Simulation summary

[r²SCAN+U] BaNiReO₆ in C2: volume = 14.5 Å³/atom
[r²SCAN+rVV10] RbCdInCl6 in P312: volume = 30.6 Å³/atom
[r²SCAN+U+rVV10] RbCuAsCl₆ in C2: volume = 28.4 Å³/atom
[DFT-r2SCAN] Tl₂Cu₂TeO₆ in C2/m: volume = 15.2 Å³/atom
[DFT-r2SCAN] Sc₃Mg₃In₂ in Pm: volume = 22.2 Å³/atom
[DFT-r2SCAN] Ti₃Co₄Zn in R3̄m: volume = 12.7 Å³/atom
[DFT-r2SCAN] ScTa₄S₈ in P6₃/mmc: volume = 19.2 Å³/atom
[DFT-r2SCAN] Ta₂Nb₄W in P1̄: volume = 17.6 Å³/atom
[r²SCAN+rVV10] Cs2US4 in I4/mmm: volume = 33.0 Å³/atom
[r²SCAN+U] FeIn₂TeO₈ in Cmmm: volume = 11.8 Å³/atom
[r²SCAN+rVV10] La₂SbO in P4/nmm: volume = 25.7 Å³/atom
[DFT-r2SCAN] FePt8Zn2 in C2/m: volume = 14.7 Å³/atom